Q: What does HSE12s give for the (110) face of ClFeO2Sr in C2/m (film thickness 10.8 Å) (remark: not the ground state)?
A: The net magnetization is 1.00 Bohr magnetons per atom.

Q: What does DFT-LDA give for CrFeMnNi5 in Immm (remark: doubtful)?
A: The net magnetization is 0.65 Bohr magnetons per atom.

Q: What does PBEsol+SOC give for MoO8ReV in P3m1?
A: The net magnetization is 0.18 Bohr magnetons per atom.

Q: What does DFT (PBEsol) give for the (100) surface of CoPdNi in C2/m (15.9 Å film)?
A: The net magnetization is 0.96 Bohr magnetons per atom.

Q: What does AM05 give for CoGaRuTa in F-43m?
A: The net magnetization is 0.16 Bohr magnetons per atom.

Task: estimate the hybrid DFT (HSE06) result for the (100) face of As2Cr in Cmc2_1 (film thickness 9.1 Å).
Answer: net magnetization 0.94 Bohr magnetons per atom

Q: What does DFT (r2SCAN) give for NiGaO3 in R-3?
A: The net magnetization is 0.20 Bohr magnetons per atom.

Q: What does DFT (r2SCAN) give for the (111) face of Fe in Fm-3m (film thickness 9.8 Å) (remark: doubtful)?
A: The net magnetization is 2.89 Bohr magnetons per atom.

Task: estimate the DFT (r2SCAN) result for the (100) face of Ge2MnPdSr in I-4m2 (film thickness 4.3 Å).
Answer: net magnetization 0.73 Bohr magnetons per atom

Q: What does WC give for O4TiV in Pmma?
A: The net magnetization is 0.16 Bohr magnetons per atom.

Task: estimate the DFT (PBEsol) result for Mg2Mn2Se3Te in Fmm2 (remark: not the ground state).
Answer: net magnetization 1.25 Bohr magnetons per atom

Task: estimate the DFT (r2SCAN) result for a slab model of the (100) surface of AsTiZr (thickness ~8 Å, Sc replacing the outermost Ti atoms).
Answer: net magnetization 0.34 Bohr magnetons per atom

Task: estimate the DFT (r2SCAN) result for AsCeORu in P4/nmm.
Answer: net magnetization 0.18 Bohr magnetons per atom

Task: estimate the hybrid DFT (HSE06) result for a slab model of the (11-20) surface of CoFe3Ni (thickness ~7 Å, Ru replacing the outermost Fe atoms).
Answer: net magnetization 2.13 Bohr magnetons per atom

Task: estimate the DFT (r2SCAN) result for the (11-20) face of AlC2Cr4In in P-6m2 (film thickness 7.2 Å) (remark: doubtful).
Answer: net magnetization 0.79 Bohr magnetons per atom

Q: What does DFT-LDA give for CrIrMnSi in F-43m (remark: doubtful)?
A: The net magnetization is 0.50 Bohr magnetons per atom.